compound; system; theory; remark; oxygen-17 quadrupolar coupling C_Q [MHz]
amorphous In-Zn oxide (In:Zn = 5:1); "O atom (bonded to 4 In; 2.94 Å from the defect) at interstitial H (charge +1; as a hydroxyl; nearest metals Zn at 2.5 Å, In at 2.6 Å, In at 2.7 Å, In at 2.9 Å and In at 3.1 Å)"; LAK on r2SCAN geometries; "such values missed their lab check; a learned potential made the glass; the sign means little, as η is near 1"; 2.94